Simulation summary

## hexagonal Zr4AuC3 (P63/mmc, #194)
r2SCAN results
real relative permittivity (n² − k²) at 633 nm: 0.48
imaginary permittivity ε″ at 633 nm: 18